Simulation summary

r²SCAN predicts that one Cl atom replacing one O atom in a-InGaZnO$_4$ cooled at a rate of 270 K ps⁻¹ (charge +1, as a chloride ion, with Cl bonded to In at 2.52 Å, In at 2.56 Å) (remark: a learned potential made the glass) has a highest harmonic wavenumber of the defect's atoms, with the host held of 272 cm-1 and a Bader charge of that Cl of -0.63 e.

r²SCAN predicts that an O atom (bonded to 2 In and 1 Ga; 3.81 Å from the defect) at an O vacancy holding one H (charge -1; as H on metal; the missing O was bonded to 2 In, 1 Ga and 1 Zn; nearest metals Ga at 2.1 Å, In at 2.1 Å, Zn at 2.5 Å, In at 2.5 Å and In at 3.6 Å) in amorphous In-Ga-Zn-O (In:Ga:Zn = 3:2:1) (remark: such values missed their lab check; a learned potential made the glass; metals trap two of the electrons, and in HSE06 such forms are almost never as stable as charge +1; includes a lasting rearrangement of the glass) has a quadrupole coupling C_Q of ¹⁷O of 5.49 MHz and a field-gradient asymmetry η of 0.43.

r²SCAN predicts that near-interfacial V_O defect with one N atom added, a-HfO$_2$ on a-SiO$_2$, model #2 (distance from interface 1 into the amorphous HfO$_2$: 0.3 Å) (remark: one site in one model; shallow levels aren't counted; the passivant doesn't stay bonded at the defect; includes a wider rearrangement of the stack; a more oxidized form may be more stable; its depth differs with its charge) has a stable charge with the Fermi level at the VBM of amorphous HfO2 of 5 e and a stable charge with the Fermi level at the CBM of amorphous HfO2 of -1 e.

G0W0@ωB97X-D3(BJ)//ωB97X-D3(BJ) gives gaseous SiOF2 (name: difluorooxosilicon) a binding energy of occupied level 7 (counted from the highest, with levels of like energy grouped) of 19.3 eV.